Computed values

wurtzite cadmium(II) selenide (P63mc), Sr at the Cd position (SrCd) | DD-RSH-CAM (remark: this charge state isn't settled) | nearest-neighbour Sr–Se distance, charge state 0 2.88 angstrom | off-center displacement of Sr (charge state 0) 0.11 angstrom